Simulation summary

BiSb3S3Te3 (space group Imm2) by TM -> electronic density of states near the Fermi level (within about 0.2 eV) 0.558 states/eV per atom
L12 TiPt3 (space group Pm-3m), -2% uniaxial strain along [110] by PBEsol+D3(BJ) (remark: doubtful) -> electronic density of states near the Fermi level (within about 0.2 eV) 0.459 states/eV per atom, ⟨vF⟩ 2.579 10⁵ m/s
orthorhombic IrB₂ (space group Pmmn) by DFT-r2SCAN -> electronic density of states near the Fermi level (within about 0.2 eV) 0.260 states/eV per atom
orthorhombic SnS (space group Amm2) by DFT-HSE06 -> electronic density of states near the Fermi level (within about 0.2 eV) 0.028 states/eV per atom
hexagonal PdPtFe₆ (space group P6̄m2) by TM -> electronic density of states near the Fermi level (within about 0.2 eV) 0.992 states/eV per atom, electron spin polarization in an energy window around EF -70.28 %, largest local magnetic moment (spin contribution) 2.834 μB
tetragonal Zr₄Pd₅In (space group P4/mmm), +2% strain along [110], no Poisson relaxation by DFT-PBEsol -> electronic density of states near the Fermi level (within about 0.2 eV) 0.919 states/eV per atom, strain energy 4.059 meV atom⁻¹, uniaxial stress (tension positive) 3.638 GPa
monoclinic InCu₂Sb (space group P2₁/m) by DFT (LDA) -> electronic density of states near the Fermi level (within about 0.2 eV) 0.320 states/eV per atom
tetragonal Ca₂LiZn₃Al₄ (space group P4̄m2) by mBEEF (remark: doubtful) -> electronic density of states near the Fermi level (within about 0.2 eV) 0.379 states/eV per atom
tetragonal W₃Pd₂ (space group I4/mmm), biaxial ε∥ = +1%, (110) plane by DFT-r2SCAN -> electronic density of states near the Fermi level (within about 0.2 eV) 0.702 states/eV per atom, strain energy 1.258 meV atom⁻¹, average in-plane stress (tensile positive) 1.237 GPa
rhombohedral LuBiO₂ (space group R3̄m), uniaxially strained by -1.5% along [0001] by DFT-PBEsol -> electronic density of states near the Fermi level (within about 0.2 eV) 0.130 states/eV per atom, strain energy 3.109 meV atom⁻¹, uniaxial stress (tension positive) -3.668 GPa
CrMnPt6 (space group P4/mmm), -1% biaxial strain in the (110) plane by r2SCAN-L -> electronic density of states near the Fermi level (within about 0.2 eV) 1.091 states/eV per atom, electron spin polarization in an energy window around EF 41.68 %, largest local magnetic moment (spin contribution) 3.916 μB
orthorhombic V₃GeN (space group Cmcm) by DFT (LDA) -> electronic density of states near the Fermi level (within about 0.2 eV) 0.774 states/eV per atom